HSE06 run on Ga₆InAs₇ (I-4m2, tetragonal) finished: calculated band-gap energy = 1.15 eV